Calculated properties

Q: What does r²SCAN+U shifted to the HSE06 gap give for monoclinic indium uranium chloride InUCl4 (C2/c)?
A: The refractive index at 589 nm (at 36° from c) is 1.95, the refractive index at 589 nm (along b) is 1.96 and the refractive index at 589 nm (at 19° from a) is 2.00.

Q: What does HSE give for Ba3BPS7 (Pnma)?
A: The calculated band gap is 3.3 eV.

Q: What does r²SCAN give for Ni14IrSn (Amm2)?
A: The resistivity times mean free path along worst axis is 12.5 ×10⁻¹⁶ Ω m² and the spin polarisation of current is 50 %.

Task: estimate the r²SCAN result for orthorhombic Y5O4F7 (Aea2).
Answer: hole mass (along c) 0.75 m_e and hole mass (along a) 16 m_e

Task: estimate the r²SCAN result for tetragonal Mg-Ti-Ru compound MgTi4Ru5 (P4/mmm).
Answer: colour CIELAB (L*) 81, colour CIELAB (a*) -1, colour CIELAB (b*) -2 and colour CIELAB (C*) 2

Q: What does r²SCAN give for tetragonal Ca-La-Au compound CaLa3Au4 (I4/mmm)?
A: The states at the Fermi level is 0.71 per eV per atom.

Q: What does r²SCAN give for BaMg8Ag4 (I4/mmm)?
A: The states at the Fermi level per eV per atom of its element (Ba 5d) is 1.76 and the states at the Fermi level per eV per atom of its element (Ag 4d) is 0.044.

Task: estimate the HSE result for trigonal calcium europium telluride CaEu2Te3 (P-3m1).
Answer: calculated least direct gap 1.52 eV

Task: estimate the r²SCAN result for tetragonal Zn-In-Sn compound Zn2In2Sn (P4/mbm).
Answer: width of hyperbolic range 0.00 eV and mean interband ε2 from 800 to 2500 nm 91

Task: estimate the r²SCAN result for monoclinic Mg-Pd-Ag compound Mg2Pd8Ag (C2/m).
Answer: states at the Fermi level per eV per atom of its element (Pd 4d) 0.79 and states at the Fermi level per eV per atom of its element (Ag 4d) 0.10

Task: estimate the r²SCAN result for Tb3Ni6Ga2 (Im-3m).
Answer: interband ε2 (0.5 eV) 97, interband ε2 (0.75 eV) 64, interband ε2 (1 eV) 36, interband ε2 (1.25 eV) 26, interband ε2 (1.5 eV) 30 and interband ε2 (2 eV) 25

Q: What does r²SCAN give for monoclinic gold indium germanide Au6InGe2 (C2/m)?
A: The absorption of a small sphere in water (400 to 700 nm) is 12 μm²/μm³ and the absorption of a small sphere in water (700 to 1350 nm) is 2.7 μm²/μm³.

Task: estimate the r²SCAN+rVV10 result for trigonal Tl3Bi2Cl6F3 (P321).
Answer: electrons per atom (filled shells, Tl 6s) 2.0, band centre from the valence band top (filled shells, Tl 6s) -2.97 eV, electrons per atom (filled shells, Tl 6p) 0.5, band centre from the valence band top (filled shells, Tl 6p) -2.22 eV, electrons per atom (filled shells, Bi 6s) 1.9 and band centre from the valence band top (filled shells, Bi 6s) -8.35 eV

Task: estimate the r²SCAN+rVV10 result for tetragonal Ba-Sc-Bi compound BaScBi (I4/mmm) (remark: metallic, and in good metals electrons carry most of the heat).
Answer: bulk over shear modulus 1.91, longitudinal sound speed 3.19 km/s, transverse sound speed 1.77 km/s, mean sound speed 1.98 km/s, Debye temperature 181 K and minimum lattice thermal conductivity 0.36 W/(m K)

Task: estimate the r²SCAN result for orthorhombic tungsten rhodium boride W2Rh3B5 (Imm2).
Answer: bulk modulus 285 GPa

Q: What does r²SCAN give for Ba2AlNbO6 (R-3m)?
A: The elastic constant (C11) is 241 GPa, the elastic constant (C12) is 93.6 GPa, the elastic constant (C13) is 70.2 GPa, the elastic constant (C33) is 311 GPa, the elastic constant (C44) is 53.4 GPa and the elastic constant (C14) is 6.1 GPa.